| Crystal | Space group | Case | Method | Remark | Result |
|---|---|---|---|---|---|
| Si<sub>0.5</sub>Ge<sub>0.5</sub>(100) passivated with OH on the Si end and H on the Ge end of every dimer, switching sides from one dimer to the next in the row | - | O atom (in O3Ru; bonded to Ru, and to Si of the surface) of reacted RuO4 (split into O2Ru (on Ge and Si), O (on Si) and O (on Ge and Si)), coverage 0.82 × 10¹⁴ cm⁻² | PBEsol ΔSCF on r²SCAN+rVV10 geometries | its lab check passed, but had no case like this; one random arrangement of the alloy; other products may be lower; less sure, as electrons probably drifted into a level that the hole pulls down | O 1s core-level binding energy (CLBE, from the surface's pre-adsorption vacuum level, aligned to one measured peak) 535.02 eV |
| hexagonal La<sub>2</sub>O<sub>3</sub> | P-3m1, no. 164 | lanthanum-site strontium next to oxygen-site nitrogen, charge +3, 4-fold O site, C1 site symmetry slightly distorted from Cs | r2SCAN | - | average distance between the defect N atom and 2 neighboring O atoms 1.365 Å; net spin magnetic moment 1 Bohr magnetons |